Simulation summary

At the r²SCAN level, Nb2CAs MAX phase shows a net magnetic moment of 0.00 μB per atom.

At the PBEsol level, HfTaW3Re (R3m) shows a density of 17.66 g/cm³, an energy above competing phases of 119 meV/atom and a states at Fermi level of 0.65 per eV per atom.

According to r²SCAN+U, RbTi2V3O12 (R-3c) has a net magnetic moment of 0.00 μB per atom.

At the r²SCAN+U level, GdTiMoO6 (Pna2_1) shows a density of 6.18 g/cm³ and an energy above competing phases of 18 meV/atom.